Computed values

We ran GGA-PBE on orthorhombic AlGaNP (space group I2₁2₁2₁) and found that its average distance between N and its 4 nearest neighbours is 1.985 Å.
When In4AsN2Sb (space group Pmm2) is calculated with GGA-PBE, the average distance between N and its 4 nearest neighbours is 2.277 Å.